DFT results

r²SCAN predicts that a Ga atom (bonded to 5 O; to 6 O without the defect; 2.15 Å from the defect) at an O vacancy (charge +2; the missing O was bonded to 2 In, 1 Ga and 1 Zn; nearest metals In at 2.1 Å, Ga at 2.2 Å, Zn at 2.5 Å, Zn at 3.6 Å and In at 3.6 Å) in amorphous In-Ga-Zn-O (In:Ga:Zn = 1:3:2) (remark: not checked against measurements; a learned potential made the glass; without the cell's charged background, about 0.2 eV higher per unit of positive charge; with the core hole its sign may differ) has an initial-state Ga 1s core-level binding energy shift relative to the Ga average in the defect-free film of -0.02 eV and a Ga 1s binding energy shift without final-state effects, relative to the same atom in the absence of the defect of 0.42 eV.
LAK on r²SCAN geometries gives an O atom (bonded to 3 In and 1 Ga; 3.62 Å from the defect) at an O vacancy holding one H (charge -1; as H on metal; the missing O was bonded to 2 In and 1 Ga; nearest metals Ga at 1.5 Å, In at 1.7 Å, In at 2.3 Å, Ga at 3.8 Å and In at 3.9 Å) in amorphous In-Ga-Zn oxide (In:Ga:Zn = 2:1:1) (remark: such values missed their lab check; a learned potential made the glass; metals trap two of the electrons, and in HSE06 such forms are almost never as stable as charge +1) a nuclear quadrupole coupling constant C_Q of ¹⁷O of 2.78 MHz.
BEEF-vdW on rev-vdW-DF2 geometries predicts that an ordered monolayer of the thiol C8H18S (R-SH → RS* + ½ H2, R = octyl) on bare Mo(110) surface (3.58 × 10¹⁴ molecules/cm², 1 per cell) (remark: this kind of calculation missed its lab check; such changes were mostly too negative) has a work function shift relative to the uncoated surface of -1.46 eV.
DD-r²SCAN predicts that a Hf-site vacancy complexed with an O-site vacancy (VHf–VO) in ZrHfO₄ (space group Pc) (chemically ordered alloy, most stable configuration at every charge state) (remark: not checked against measurements) has a defect relaxation volume in charge state -2 at EF = E_VBM of 6.0 Å3, a relaxation volume ΔV_rel of the -2 charge state, Fermi energy at the conduction band edge of 1.7 Å3, a biaxial strain coefficient of the formation energy ((001) plane, tensile strain positive) in charge state -2, Fermi energy at the valence-band maximum of -6 meV/% and a strain coefficient of the formation energy for uniaxial stress along [100], tension positive, charge state q = -2, EF = VBM of 26 meV/%.
harmonic transition-state theory on rev-vdW-DF2 predicts that the formation of MoOCl₂* and OH* from MoO(OH)Cl₂* on the Mo/N-terminated (001) facet of β-phase Mo₂N (remark: this method missed its lab check on barriers) has a log₁₀ of the forward rate constant kf (s⁻¹) at 200 °C of 1.5, a log₁₀ of the forward rate constant kf (s⁻¹) at 300 °C of 3.6, a log₁₀ of the forward rate constant kf (s⁻¹) at 400 °C of 5.1 and a log₁₀(k_−1/s⁻¹), reverse step, per site with θ = 1 for each reacting adsorbate, T = 300 °C of 10.3.
r²SCAN+rVV10 gives nitrogen-doped polar orthorhombic ZrO₂ (space group Pca2_1), N on 3.12% of anion sites, compensating V_O on 1.56% of O sites ((001) epilayer, biaxial strain ε∥ = +2%, cell contents Zr₃₂O₆₁N₂) (remark: not checked against measurements) a calculated band gap Eg (counting any defect levels) of 3.5 eV.
HSE06 on r²SCAN geometries gives a Zn atom (bonded to 4 O at 1.93 to 2.00 Å) in amorphous In-Ga-Zn oxide (In:Ga:Zn = 2:2:1) (defect-free, quenched sample 3) (remark: such values missed their lab check; a learned potential made the glass) a ⁶⁷Zn NQCC (C_Q) of 15.5 MHz.
ωB97M-V//ωB97X-D3(BJ) gives the gas-phase dissociation MoO2Cl(NEt2)⁻ → MoO2Cl + NEt2⁻ (remark: not checked against measurements) a dissociation energy D_0 of 4.69 eV.
PBEsol + defect scattering theory gives a substitutional Ti atom (TiAg) in Ag (space group Fm3̄m) (remark: it's magnetic in only some functionals) a Δρ0/c in the dilute limit of 12.7 μΩ cm per at.%.
r²SCAN+rVV10//rev-vdW-DF2 gives the reaction Ir(chd)* → Ir* + chd* on Ir(211) (chd: 1,3-cyclohexadiene) (remark: the same calculation in rev-vdW-DF2 missed its lab check; the barrier may be far too high, as the path may not begin at the reactant's lowest pose; DFT didn't follow the whole path) an activation energy from the adsorbed reactant of 0.96 eV.
LAK on r²SCAN geometries predicts that an H atom (neighbours In at 1.92 Å (which has 5 O), In at 2.25 Å (5 O); nearest O at 2.75 and 2.80 Å) at an O vacancy holding one H (charge -1; as H on metal; the missing O was bonded to 3 In and 1 Ga; nearest metals In at 2.1 Å, In at 2.3 Å, Ga at 2.4 Å, In at 2.6 Å and Ga at 3.7 Å) in amorphous InGaZnO₄ (remark: such values missed their lab check, which had only other elements; a learned potential made the glass; metals trap two of the electrons, and in HSE06 such forms are almost never as stable as charge +1) has a ²H quadrupole coupling constant C_Q of 0.030 MHz and a quadrupole asymmetry parameter η of 0.58.
ωB97M-V//ωB97X-D3(BJ) gives the gas-phase dissociation CHF2CF2CH2F → CHF2CF2 + CH2F (parent molecule: 1,1,2,2,3-pentafluoropropane) (remark: not checked against measurements) an energy required to break the bond at T = 0 K of 4.06 eV.
a collision-limit estimate on PBE0-D3(BJ) gives the gas-phase reaction La(NHtBu)3 → La(NHtBu)2 + NHtBu (remark: not checked against measurements) a log10 of the upper limit to the high-pressure-limit rate constant (s⁻¹) at 200 °C of -18.4, a log10 of the upper limit to the high-pressure-limit rate constant (s⁻¹) at 300 °C of -11.5 and a log10 of the upper limit to the high-pressure-limit rate constant (s⁻¹) at 400 °C of -6.7.
optB88-vdW//r²SCAN+rVV10 gives the reaction MoCl5 → MoCl4* + Cl* at a full inhibitor layer of aniline (bound by aniline → C6H6N* + ½ H2; 1.9 per nm²) on clean Ru(0001) surface (lateral cell area: 1.57 nm²) (remark: not checked against measurements; an unconfirmed saddle; the inhibitors move aside, over an unknown barrier) a ΔETS (vs. separated reactants) of -4.03 eV and an ETS(inhibited) − ETS(uninhibited), each at its best site of 0.93 eV.
r²SCAN + Boltzmann transport with a constant mean free path gives Ga₂NiY (space group Cmcm) (r2SCAN-optimized geometry with lattice parameters a < c < b) (remark: not checked against measurements) a relative resistivity change in a transverse magnetic field (orbital effect, averaged over three axes, B times mean free path of 100 T nm) of 0.99 %, a relative resistivity change in a transverse magnetic field (orbital effect, averaged over three axes, B times mean free path of 1000 T nm) of 24 %, a relative resistivity change from orbital motion in a longitudinal magnetic field, averaged over three axes at Bℓ = 100 T nm of 0.24 % and a relative resistivity change from orbital motion in a longitudinal magnetic field, averaged over three axes at Bℓ = 1000 T nm of 6.7 %.
rev-vdW-DF2//r²SCAN+rVV10 predicts that the reaction H2O(g) → O(surface) + H2(g) on O/Cu(111) with 13.7 O atoms nm⁻² adsorbed on the originally clean surface (lateral cell area of 0.66 nm²) (remark: r2SCAN+rVV10 missed its lab check; a rebuilt layer, which a real surface needn't reach) has a mean ΔE_rxn from zero up to this coverage of 0.96 eV.
r²SCAN-D4//ωB97X-D3(BJ) predicts that the gas-phase ion-pair process e⁻ + MoF₅(NCO) → MoF₅⁺ + NCO⁻ + e⁻ (remark: not checked against measurements) has a thermodynamic energy threshold E_thr at 0 K of 9.16 eV.
HSE06 on r²SCAN geometries gives B on C's site at the antiphase boundary on (110) in SiC (space group F-43m) (after sliding sideways from the ideal structure, charge -1) (remark: not checked against measurements; the reference site may not be converged) an E_seg at the site nearest the fault plane, negative for binding of -1.110 eV.
harmonic transition-state theory on rev-vdW-DF2 gives the reaction Ni(CH2CHCH2)(Cp)* → Ni(CH2CHCH2)* + (Cp)* on Al/Ni-terminated NiAl(110) precovered with 2.1 CH2CHCH2 per nm² (simulation cell of 0.94 nm² in the surface plane) (remark: this method missed its lab check on clean surfaces' barriers; a lower path may have been missed; DFT didn't follow the whole path; may be too fast, as any rise to the separated fragments isn't counted) a log₁₀ of the forward rate constant kf (s⁻¹) at 200 °C of 2.4, a log₁₀ of the forward rate constant kf (s⁻¹) at 300 °C of 4.4, a log₁₀ of the forward rate constant kf (s⁻¹) at 400 °C of 5.8 and a log10 of the reactive sticking probability at 300 °C, assuming no blocking by the layer of -7.1.
HSE gives N on Si's site in zinc-blende SiGe (space group F-43m) (an ordered alloy, charge 0, spin 1/2, about Td symmetry, nucleus: Ge with 4 Si at 2.40 to 2.43 Å, 4.1 Å from the atom with the most spin, mean of 12 alike) (remark: the isotropic part lacks core polarization) a principal HFCC A(⁷³Ge), smallest in magnitude of -8.95 MHz, a ⁷³Ge hyperfine principal value A2 (ordered by magnitude) of -9.22 MHz and a principal ⁷³Ge HFCC of greatest magnitude of -10.5 MHz.
r²SCAN gives an Na atom dissolved interstitially in amorphous Ta₃₆Si₁₄N₅₀ (initially placed in the largest voids and relaxed, averaged over sites) (remark: not checked against measurements; a learned potential made the glass; the glass settled further at some sites) a formation energy in the Na-rich limit (bulk Na reference) of -0.20 eV.
r²SCAN+rVV10 gives the reaction Si-O + H2O → Si-OH + H-O of one molecule with one Si-O bond in a-SiO₂ (normal density, bond-switching model) (in the product structure for one 1.62 Å bond of the attacked SiO4 unit, selected for low transition-state energy, the leaving O bridging 2 Si at an angle of 122°) (remark: the glass is a bond-switching model; the attacked bond doesn't fully break) an interatomic distance from the attacked Si center to the leaving-group O of 1.85 Å, an interatomic distance from the attacked Si center to the O of the reacting molecule of 1.68 Å, a distance between the O of the molecule and the transferred H of 2.07 Å and an O(leaving)–H(transferred) distance of 0.99 Å.
HSE06 on r²SCAN geometries predicts that an In atom (bonded to 4 O at 2.03 to 2.12 Å) in amorphous In-Ga-Zn-O (In:Ga:Zn = 4:2:3) (pristine structure from quench run 3) (remark: such values missed their lab check, which had only other elements; a learned potential made the glass) has a ¹¹⁵In C_Q of 355 MHz.
ωB97M-V/SMD//B3LYP-D4 predicts that the second transition state in the aqueous cleavage of the Si-C bond of SiF3-CH3 (a cluster model of a low-k organosilicate) by HF (4 further explicit waters, etchant at 1 mol/L, associative path; at this point: Si-O forms, Si-C breaks and 2 H transfers) has a Si–C(leaving group) Wiberg bond index of 0.43, an IAO net charge q(Si) of the central atom of 2.04 e and an IAO charge q(C) of the leaving atom of -0.86 e.
binary-encounter-Bethe (BEB) theory on Hartree-Fock orbitals with an ωB97M-V threshold predicts that gaseous W(CO)2(NO) (name: dicarbonyl(nitrosyl)tungsten) (remark: not checked against measurements; Hartree-Fock's electronic state may differ from DFT's) has a total electron impact ionisation cross-section at 50 eV of 12.1 Å², a total electron impact ionisation cross-section at 70 eV of 13.2 Å², a total electron impact ionisation cross-section at 100 eV of 13.2 Å², a total electron impact ionisation cross-section at 200 eV of 11.1 Å², a total electron impact ionisation cross-section at 500 eV of 6.82 Å² and a total electron impact ionisation cross-section at 1000 eV of 4.22 Å².
r²SCAN+rVV10 gives adsorbed Si₂Cl₆ on hydroxylated bixbyite-type Y₂O₃(111), 3.1 bridging OH/nm² (molecularly adsorbed at 0.52 per nm²) (remark: not checked against measurements; partly dissociated, with a bond stretched by over 18%; at best metastable, as a reacted form is lower in r2SCAN+rVV10) an adsorption energy (negative if bound) of -2.85 eV.
LC-ωPBE-D3(BJ)/SMD//B3LYP-D4 gives the aqueous cleavage of the Si-N bond of Si(NH2)2F-NHSiH3 (a cluster model of silicon nitride) by HO2⁻ (keeping its O-O bond) (3 further explicit waters, etchant at 1 mol/L, associative path) (remark: this method missed its lab check; the change with temperature is unreliable; probably overstates the barrier, as another protonated group would leave first; ωB97M-V's Si-N barriers are far below those from measured etch rates) a common logarithm of the transition-state theory (TST) rate per bond per second in 1 molar etchant at 80 °C of 5.0.
r²SCAN gives Cl at the O position complexed with Li at the Ga position (ClO–LiGa) in β-Ga₂O₃ (lowest-energy structure taken separately for each charge) (remark: not checked against measurements) an algebraically smallest eigenvalue of Pij, the elastic dipole tensor, in the -1 charge state with EF at the valence-band edge (positive if the crystal expands) of 7.8 eV, an intermediate principal value of the elastic dipole tensor (positive = expansive) for charge state -1, Fermi level at the VBM of 10.0 eV and a maximum eigenvalue of the elastic dipole tensor Pij for q = -1 and EF = E_VBM (positive = expansive) of 10.4 eV.
r²SCAN-D4//ωB97X-D3(BJ) gives gaseous Mo(MeCp)(CO) (name: carbonyl(methylcyclopentadienyl)molybdenum) (remark: not checked against measurements; a ground state's spin is unsure) an E(neutral) − E(anion) with both at the neutral equilibrium geometry of 0.73 eV, an electron affinity (adiabatic) of 0.88 eV and a vertical detachment energy of the anion of 0.92 eV.
RPBE on r²SCAN+rVV10 geometries gives a zero-bias junction of w-Al₀.₆₇Sc₀.₃₃N(0001) with Si-terminated NiSi₂(111) on both sides (8 cation planes thick, ordered alloy with zigzag chains of the rarer cation, fluorite-type NiSi2 strained to fit the film, abrupt single-domain model, polarized from bottom to top, with one N vacancy in the outermost layer at the bottom interface, one per 83 Å², neutral cell) (remark: not checked against measurements) an uncorrected energy cost of creating a vacancy, taking N₂ at 0 K as the reference state of 1.99 eV.
LC-ωPBE-D3(BJ)/SMD//B3LYP-D4 with no outer waters predicts that the aqueous conversion of [Ru(C2O4)(H2O)4]⁺ (octahedral, doublet, ligand bound by 2 carboxyl O) to [Ru(C2HO4)(OH)(H2O)4]⁺ (octahedral, doublet, ligand bound by 1 carboxyl O, protonated at carboxyl O) (balanced by liquid water; ligand, in any protonation state: oxalate) (remark: not checked against measurements) has a standard Gibbs free energy change at 25 °C of 33.1 kJ/mol.
PBE0-D3(BJ)//ωB97X-D3(BJ) predicts that the gas-phase DEA reaction AlH₂I + e⁻ → AlH₂⁻ + I (remark: not checked against measurements) has a thermodynamic energy threshold E_thr at 0 K of 2.56 eV.